Calculated properties

We ran rev-vdW-DF2 on Ga2NP (P3m1) and found that its ΔHf is 0.04 eV/atom. When monoclinic Sn3Ge2Si (Cm) is calculated with vdW-DF-cx (remark: doubtful: it includes the strain energy of another functional's geometry), the ΔHf is 0.08 eV/atom. When rhombohedral LaScIn2O6 (R32) is calculated with DFT-PBEsol, the ΔHf is -2.42 eV/atom. We ran DFT (LDA) on rhombohedral AlIn3O6 (R3) (remark: doubtful: it includes the strain energy of another functional's geometry) and found that its ΔHf is -2.20 eV/atom. When monoclinic W2Nb2Se7Te (Pm) is calculated with SCAN (remark: doubtful: it includes the strain energy of another functional's geometry), the ΔHf is -0.64 eV/atom. We ran DFT-PBEsol on rhombohedral In5PAs4 (R3m) and found that its ΔHf is -0.19 eV/atom. When tetragonal PbSrTi2O6 (P4/mmm) is calculated with MACE-MPA-0 (machine-learned potential), the ΔHf is -2.87 eV/atom. When Cs5RbF6 (P-3m1) is calculated with DFT-PBEsol, the ΔHf is -2.66 eV/atom.